{"compound": "rock-salt cesium iodide", "method": "PBEsol", "ρ [g/cm^3]": 3.879, "⟨d_NN⟩ [Å]": 3.817, "lattice parameter a [Å]": 7.634, "average nearest-neighbor distance at the 6-coordinate I site [Å]": 3.817, "measured": "a = 7.66 Å (β, rock-salt); CsI (CsCl type, Pm-3m): density 4.51 g/cm³"}
{"compound": "antifluorite rubidium sulfide", "method": "PBEsol", "ρ [g/cm^3]": 2.978, "⟨d_NN⟩ [Å]": 3.325, "lattice parameter a [Å]": 7.679, "average nearest-neighbor distance at the 4-coordinate Rb site [Å]": 3.325, "measured": "density 2.91 g/cm³ (293 K), a = 7.65 Å (antifluorite)"}
{"compound": "AgLa", "space_group": "Pm-3m, No. 221", "method": "PBEsol", "ρ [g/cm^3]": 7.754, "⟨d_NN⟩ [Å]": 3.250, "lattice parameter a [Å]": 3.753, "average nearest-neighbor distance at the 8-coordinate La site [Å]": 3.250, "measured": "a = 3.814 Å (CsCl type, polycrystal, 298 K, X-ray diffraction)"}
{"compound": "CdF8Pb3", "space_group": "Pm-3m, No. 221", "method": "PBEsol", "ρ [g/cm^3]": 7.687, "⟨d_NN⟩ [Å]": 2.425, "lattice parameter a [Å]": 5.763, "Pb–neighbour distance averaged over the 8 closest atoms [Å]": 2.533, "Cd–neighbour distance averaged over the 8 closest atoms [Å]": 2.389}